Simulation summary

At the r2SCAN meta-GGA level, Mg_P^{0} (6-fold site) in hexagonal magnesium manganese phosphide (MgMn6P4) (P-6m2, hexagonal) (33-atom cell) shows an average outward movement of the atoms coordinating the defect site of 0.163 Å and a largest atomic shift in the host crystal of 0.223 Å.